* TiGeO4 (C2221): DFT-HSE06 computed smallest direct gap 6.191 eV
* CaSb2ZrO6 (R3): DFT-PBEsol computed smallest direct gap 3.393 eV
* Zn3CdBi2P2N8 (P1), using the Zn3CdIn2P2N8 cell parameters: SG4 computed smallest direct gap 1.731 eV
* BaMg2O3 (Immm): DSH computed smallest direct gap 6.295 eV
* SiSn (P63mc): HSE12 computed smallest direct gap 1.151 eV
* CdMoN2 (P63mc), using the ZnMoN2 cell parameters: DFT-HSE06 (remark: doubtful) computed smallest direct gap 1.672 eV
* LuScGe2O7 (C2): r2SCAN0 computed smallest direct gap 7.061 eV
* Rb2PtS2 (Immm), using the K2PtS2 cell parameters: WC computed smallest direct gap 1.852 eV